When the gas-phase dissociative ionization e⁻ + Nb(NtBu)Cl2 → Nb(NtBu)Cl⁺ + Cl + 2 e⁻ is calculated with PBE0-D3(BJ)//ωB97X-D3(BJ) (remark: not checked against measurements), the thermodynamic energy threshold E_thr at 0 K is 11.69 eV.
We ran HSE06-D3(BJ)//r²SCAN+rVV10 on the reaction SnCl4(g) + H* → SnCl3* + HCl(g) (exchange with a surface group; the two bonds swap partners) at a surface Si atom at a step's edge on H-covered Si(001)-2×1 with unrebonded SB steps (4.73 nm² surface cell) (remark: not checked against measurements) and found that its activation energy from the adsorbed state is 1.62 eV, its ETS relative to separated reactants is 1.10 eV, its energy barrier of the reverse surface reaction, from adsorbed products is 1.68 eV and its overall activation energy, largest rise from any state to a later one, with desorption included is 1.62 eV.
We ran transition-state theory on r²SCAN+rVV10 on the reaction [C6H6N]* + SiH2I2 → I* + [C6H6N]SiH2I at a full inhibitor layer of aniline (bound by aniline → C6H6N* + ½ H2; 5.4 per nm²) on clean (111) surface of copper (A = 1.48 nm², P = 10 Pa) (remark: not checked against measurements; a lower path may exist; from a constrained structure, not a true saddle; with estimated vibrations) and found that its log10 of the frequency factor for reaction of the adsorbed molecule in s⁻¹ at 400 °C is 14.2 and its base-10 logarithm of the unimolecular rate constant from the adsorbed state in s⁻¹ at 400 °C is -22.5.
When the gas-phase reaction Cr(CO)5 → Cr(CO)4 + CO is calculated with a collision-limit estimate on ωB97M(2)//PBE0-D3(BJ) (remark: not checked against measurements), the upper-limit estimate of log10(k∞ / s⁻¹) at T = 200 °C is -0.5, the upper-limit estimate of log10(k∞ / s⁻¹) at T = 300 °C is 2.8 and the upper-limit estimate of log10(k∞ / s⁻¹) at T = 400 °C is 5.1.